According to B3PW91, trigonal zirconium titanium sulfide Zr2TiS6 [P-3m1, #164] has a calculated widest gap near the Fermi level of 1.555 eV and a calculated gap between filled and empty levels of 1.555 eV. According to HSE06, orthorhombic intermetallic La4AlSn3 [Pmm2, #25] has a density of states within about 0.4 eV of the Fermi level of 0.666 states/eV per atom.